Simulation summary

At the r²SCAN+U level, Mn3O4(OH)2 (C2/m) shows a formation energy of -1.72 eV/atom.
According to r²SCAN shifted to the HSE06 gap, KCuZrS3 (Cmcm) has a refractive index at long wavelengths of 2.63, an electronic permittivity of 6.90, a refractive index at 589 nm of 2.98, a birefringence at long wavelengths of 0.427, a birefringence at 589 nm of 0.604 and an onset of direct absorption at 1 per μm of 1.54 eV.